compound  space group  theory  remark  result
La2CBr2  No. 164  r2SCAN+rVV10  -  volumetric mass density 5.29 g/cm3; energy relative to the most stable decomposition products 155 meV atom⁻¹; cohesive energy of the solid 5.22 eV per atom
SrCoGe  No. 62  r2SCAN  -  V/N 24.1 Å^3/atom
TiP2Se3S3  No. 147  r2SCAN  -  total magnetic moment per atom 0.00 μB/atom
Ta4Cu3Al3Si2  No. 6  PBE  -  theoretical band gap 0.00 eV
Rb2CuCoCl6  No. 139  HSE06  -  theoretical Eg^dir 2.29 eV
scheelite-type yttrium chromate(V)  -  r2SCAN  the magnetic order is undecided  maximum magnetic moment on an individual atom 0.78 μB; saturation magnetization 0.17 T; FM stabilisation energy against the most favourable competing order 1 meV per magnetic atom
Au3I5  No. 87  r2SCAN+D4  -  volumetric mass density 7.19 g/cm3; energy relative to the most stable decomposition products 75 meV atom⁻¹
NiSBr  No. 59  r2SCAN+rVV10  -  volumetric mass density 4.75 g/cm3; energy relative to the most stable decomposition products 138 meV atom⁻¹; cohesive energy of the solid 3.60 eV per atom; electronic DOS g(EF) 0.49 per eV per atom
Pb2MnF6  No. 44  r2SCAN+U  -  maximum magnetic moment on an individual atom 4.17 μB; saturation magnetization 0.00 T; FM stabilisation energy against the most favourable competing order -22.1 meV per magnetic atom
Rb2InCrCl6  P21/c  r2SCAN+U  -  V/N 29.2 Å^3/atom
Na2CaSbH  No. 123  HSE06  -  theoretical band gap 1.08 eV
CsCuZrSe3  No. 63  r2SCAN+rVV10  -  theoretical band gap 0.50 eV
Y3CoGe7  No. 38  r2SCAN  -  total magnetic moment per atom 0.00 μB/atom
Ni4Zn  No. 87  r2SCAN  -  V/N 10.9 Å^3/atom
LaBeAl  No. 187  r2SCAN  -  enthalpy of formation -0.17 eV per atom
lanthanum aluminum germanide (LaAlGe)  No. 105  r2SCAN  -  transport spin polarisation Pt (negative for minority spin) 0.0 %